Simulation summary

- MgO, boron interstitial (B$_\text{i}$), +3 charge state, excluding phonon scattering by free carriers: PBEsol (partly with r²SCAN force constants) + T-matrix and Boltzmann transport (remark: the same calculation in r2SCAN missed its lab check on dopants that give free carriers; the defect's scattering is probably a little low) lattice thermal conductivity (LTC) with 1 × 10^17 defects/cm^3 at T = 300 K 54.2 W m⁻¹ K⁻¹, phonon thermal conductivity at 300 K and a defect density of 1 × 10¹⁸ cm⁻³ 53.8 W m⁻¹ K⁻¹, lattice heat conductivity for 1 × 10¹⁹ defects per cubic centimeter at 300 K 50.7 W m⁻¹ K⁻¹, phonon thermal conductivity at 300 K and a defect density of 1 × 10²⁰ cm⁻³ 35.2 W m⁻¹ K⁻¹, lattice thermal conductivity (LTC) with 1 × 10^21 defects/cm^3 at T = 300 K 15.7 W m⁻¹ K⁻¹
- MoP (P-6m2), free-standing 4.93 nm thick (0001) film, 31 atomic layers, both faces Mo-terminated, 300 K, current along [1-100]: PBEsol + non-self-consistent spin-orbit coupling on rescaled r²SCAN geometries (remark: not checked against measurements) ballistic Landauer conductance per width 38.1 G₀/nm, area-normalized ballistic conductance 0.602 ×10¹⁵ S/m², ballistic conductance per unit area relative to bulk 0.973, conductivity normalised by its bulk value at the same constant τ 0.768
- isolated neutral S–Te atom pair, lowest state found, a positive value means Te is the positive end of the dipole: scalar-relativistic r²SCAN dipole moment at a separation of 1.3 Å -0.50 D, dipole moment at a separation of 1.4 Å -0.38 D, dipole moment at a separation of 1.5 Å -0.15 D, dipole moment at a separation of 1.6 Å 0.12 D, dipole moment at a separation of 1.8 Å 0.68 D, dipole moment at a separation of 2 Å 1.14 D
- hydroxylated low-cristobalite SiO$_2$(101) with 4.9 non-geminal silanols per nm², etch step (*O)2(*S)SiF + H(g) → (*O)(*S)SiF• + *OH (H• breaking the Si-O back bond, from the O side; S in place of one of the site's O neighbours), 1.63 nm² supercell: ωB97M-V//r²SCAN+rVV10 (remark: not checked against measurements) pre-reaction adsorption energy, negative for a bound state 0.03 eV, reaction energy from the separated reactants to the product 0.88 eV, E$_{rxn}$ at the lowest-energy site found, separated reactants → product 0.72 eV
- gas-phase dissociative ionization e⁻ + PhEt → C8H9⁺ (SMILES C[CH]c1ccccc1) + H + 2 e⁻, parent molecule: ethylbenzene: ωB97M-V//ωB97X-D3(BJ) thermodynamic energy threshold E$_{thr}$ at 0 K 10.43 eV
- CH$_3$CHCHC(ads) → CH$_3$CCHC(ads) + H(ads) on the Rh(111) surface: optB88-vdW//rev-vdW-DF2 (remark: the same calculation in rev-vdW-DF2 missed its lab check) transition-state energy relative to the adsorbed reactant 0.67 eV
- silicon (100) surface in the 2×1 reconstruction with one hydrogen atom bonded to each dimer atom, C atom (in C5H5Co; bonded to H, 2 C and Co; one of 5 alike) of the adsorbed product of the step Si-H* + CoCp2 → Si-Co(C5H5)* + CpH, θ = 0.85 nm⁻²: PBEsol ΔSCF on r²SCAN+rVV10 geometries (remark: not checked against measurements; the product may have lower forms; less sure, as electrons probably drifted into a level that the hole pulls down) shift in C 1s core ionisation energy relative to carbon attached to 4 H in CH$_4$ gas -1.43 eV
- rutile SnO2 (P42/mnm), Mg on Sn's site, charge 0, spin 1, about C2v symmetry, nucleus: Sn with 6 O at 2.05 to 2.08 Å, 4.82 Å from the atom with the most spin, mean of 4 alike: HSE06 (remark: the isotropic part lacks core polarization) tin-119 hyperfine tensor eigenvalue with the smallest absolute value 5.98 MHz, A(¹¹⁹Sn) principal value (middle in magnitude) 7.06 MHz, A(¹¹⁹Sn) principal value (largest in magnitude) 7.15 MHz